{"compound": "monoclinic hafnium dioxide", "system": "pair made of copper at an interstitial site and a lutetium dopant on a hafnium site, charge -1, spin 1/2, about C1 symmetry, nucleus: O with 4 Hf at 2.11 to 2.30 Å, 2.87 Å from the atom with the most spin", "method": "HSE06", "remark": "this charge is never the stable one", "p-projected spin magnetization within the atom's PAW sphere [electrons]": 0.032}
{"compound": "polar Pca2₁ HfO2 containing Lu on 6.25% of cation sites together with compensating O-site vacancies on 1.56% of O sites", "system": "(111) growth plane, 0% biaxial strain, disorder represented by a single quasi-random Hf30Lu2O63 supercell", "method": "r2SCAN+rVV10", "remark": "not checked against measurements", "mean static dielectric constant at fixed strain": 20.7, "out-of-plane static relative permittivity of the film, strain-clamped": 20.5, "⟨ε_∞⟩": 4.67, "ε_aa(0) at fixed strain, a being the long axis": 18.5, "ε_b at fixed strain (static)": 22.1, "low-frequency dielectric constant along [001], the polar axis, at constant strain": 21.6}